First-principles data

Compound	Case	Theory	Remark	Fermi-referenced W 4f7/2 XPS binding energy calibrated to a single measured peak [eV]	Tungsten 4f7/2 core-electron binding energy shift (ΔCEBE) from the same level in the substrate [eV]
adsorbate-free W (110) facet	surface W atom (bonded to H and 10 W; level with the adsorbate-free surface's top heavy atom; one of 2 alike) beside reacted Ti(NMe2)4 (split into C8H23N4Ti (on W) and H (on W)), coverage 0.88 × 10¹⁴ cm⁻²	PBEsol ΔSCF on r2SCAN+rVV10 geometries	its lab check passed, but had no case like this; other products may be lower	31.13	-0.26